First-principles data

| Compound | Space group | System | Method | Result |
|---|---|---|---|---|
| Cs₂NaVF₆ | #12 | - | r²SCAN+U | field gradient Vzz (Na) 0.058 ×10²¹ V/m²; field gradient's asymmetry (Na) 0.57; quadrupole coupling size (Na) 0.146 MHz; highest NQR line (Na) 0.077 MHz |
| Ba₅Zn₄Al | #123 | - | r²SCAN | absorption of a small sphere in water (400 to 700 nm) 35 μm²/μm³; absorption of a small sphere in water (700 to 1350 nm) 7.8 μm²/μm³ |
| NiPt₅Sb | #123 | - | r²SCAN | density 16.6 g/cm³ |
| Ba3CaSb2O6 | P-3m1 | - | r²SCAN | electrons per atom (filled shells, Ba 5p) 5.9; band centre from the Fermi level (filled shells, Ba 5p) -13.72 eV; electrons per atom (filled shells, Sb 5s) 1.3; band centre from the Fermi level (filled shells, Sb 5s) -9.07 eV; electrons per atom (filled shells, Sb 5p) 2.2; band centre from the Fermi level (filled shells, Sb 5p) -4.47 eV |
| Sr₂PdZnAl₆ | #148 | - | r²SCAN | mean Bader basin volume (Sr) 21.6 Å³; mean Bader basin volume (Pd) 36.2 Å³; mean Bader basin volume (Zn) 26.7 Å³; mean Bader basin volume (Al) 18.8 Å³ |
| Tl4Y3NpS8 | R-3m | - | r²SCAN+rVV10 | distance to the next valence band of its spin 0.05 eV |
| MgMn3Pd6 | P-1 | - | r²SCAN | formation energy -0.5 eV per atom |
| Hg2PCl2 | C2/m | - | r²SCAN+rVV10 | mean Bader basin volume (Hg) 23.5 Å³; mean Bader basin volume (P) 19.1 Å³; mean Bader basin volume (Cl) 25.9 Å³ |
| CePdIn₄ | #63 | - | r²SCAN | states at the Fermi level 0.36 per eV per atom |
| Sn₄Bi₂P | #166 | - | r²SCAN+rVV10 | mean Bader charge (Sn) 0.36 e; mean Bader charge (Bi) -0.26 e; mean Bader charge (P) -0.93 e |
| MgCo₂Cl₆ | #12 | - | r²SCAN+U+rVV10 | computed least direct gap 3.41 eV |
| CsSr(CO3)2 | C2/c | - | r²SCAN | states at the Fermi level per eV per atom of its element (Sr 4d) 0.086; states at the Fermi level per eV per atom of its element (C 2p) 0.001; states at the Fermi level per eV per atom of its element (O 2p) 0.73 |
| BaCrCoP₂ | #119 | - | r²SCAN | mean interband ε2 from 800 to 2500 nm 14 |
| AgMgAlF₆ | #163 | - | r²SCAN + SOC | r2SCAN gap with the coupling 3.45 eV |
| EuCr₂As₂ | #139 | - | r²SCAN | band centre from the Fermi level (filled shells, As 4s) -11.40 eV; electrons per atom (filled shells, As 4p) 3.8; band centre from the Fermi level (filled shells, As 4p) -3.45 eV |
| InRhF₆ | #148 | - | r²SCAN + SOC | valence spin splitting 0.00 meV; valence spin splitting coefficient α 0.00 eV Å; conduction spin splitting 0.00 meV; conduction spin splitting coefficient α 0.00 eV Å |
| CaIrAl₆ | #123 | - | r²SCAN | states at the Fermi level 0.33 per eV per atom |
| TaNiSe₃ | #11 | - | r²SCAN+rVV10 | unscreened plasma energy of free electrons 2.24 eV; least unscreened plasma energy over polarisations 1.42 eV; lowest plasmon 20.09 eV; sunlight absorbed by an opaque piece 60 %; daylight through a 10 nm film 40 %; width of hyperbolic range 0.00 eV |
| CaCuAu₁₁ | #12 | - | r²SCAN | volume 19 Å³ per atom |
| ZrCu2Ga3 | Cmmm | - | r²SCAN | plasma frequency 5.58 eV; rms Fermi velocity 7.55 ×10⁵ m/s; resistivity times mean free path 12.8 ×10⁻¹⁶ Ω m²; lowest plasma frequency 3.87 eV; highest plasma frequency 7.05 eV; resistivity times mean free path along best axis 7.78 ×10⁻¹⁶ Ω m² |
| CuNiS2 | Cmc21 | - | r²SCAN | bulk over shear modulus 3.81; longitudinal sound speed 5.02 km/s; transverse sound speed 2.21 km/s; mean sound speed 2.50 km/s; Debye temperature 293 K; minimum lattice thermal conductivity 0.82 W/(m K) |
| Ca₃Ir₈B₆ | #69 | 193Ir Mössbauer spectrum | r²SCAN | mean isomer shift against Ir metal 0.14 mm/s |
| CaLa₂Ga | #63 | - | r²SCAN | states at the Fermi level 0.88 per eV per atom |
| TlCuSnTe₃ | #11 | - | r²SCAN+rVV10 | electrons per atom (filled shells, Tl 6s) 1.9; band centre from the Fermi level (filled shells, Tl 6s) -5.14 eV; electrons per atom (filled shells, Tl 6p) 1.2; electrons per atom (filled shells, Cu 3d) 9.8; band centre from the Fermi level (filled shells, Cu 3d) -2.57 eV; electrons per atom (filled shells, Sn 5s) 1.5 |